DFT results

DFT (r2SCAN) predicts that β1-potassium hexafluorouranate(IV) has a computed largest gap near EF of 3.360 eV and a computed energy of the lowest unoccupied state relative to the highest occupied state of 1.009 eV.

hybrid DFT (HSE06) predicts that ordered In0.625Al0.375P0.125Sb0.875 (space group Pm) has a computed largest gap near EF of 0.499 eV and a computed energy of the lowest unoccupied state relative to the highest occupied state of 0.499 eV.

hybrid DFT (HSE06) predicts that ordered Sn0.5Ge0.5Te (space group Pm) has a computed largest gap near EF of 0.461 eV and a computed energy of the lowest unoccupied state relative to the highest occupied state of 0.461 eV.

hybrid DFT (HSE06) gives Cl2Ni3O10Se4 (space group C2/m) (remark: not the ground state) a computed largest gap near EF of 4.476 eV, a computed energy of the lowest unoccupied state relative to the highest occupied state of 4.476 eV and a largest local magnetic moment (spin contribution) of 1.748 μ_B.

hybrid DFT (HSE06) gives Sn substituting for Ga (Sn_Ga) in ordered In0.25Ga0.25Al0.5P (space group P222_1) (substituted fraction x = 1/4) a computed largest gap near EF of 1.963 eV and a computed energy of the lowest unoccupied state relative to the highest occupied state of 0.000 eV.

HISS predicts that neutral Sn on the Ge site (Sn_Ge) (next to 4 Si) in Ge2Si7Sn3 (space group P3m1) (cell size N_atoms = 48) has a computed largest gap near EF of 0.956 eV and a computed energy of the lowest unoccupied state relative to the highest occupied state of 0.956 eV.

mBEEF predicts that PtS2SnTe2 (space group Pm) has a computed largest gap near EF of 0.223 eV and a computed energy of the lowest unoccupied state relative to the highest occupied state of 0.223 eV.

hybrid DFT (HSE06) gives Zn substituting for Ga (Zn_Ga) (next to 4 As) in ordered GaAs0.8Sb0.2 (space group I-4) (substituted fraction x = 1/20) a computed largest gap near EF of 1.101 eV and a computed energy of the lowest unoccupied state relative to the highest occupied state of 0.000 eV.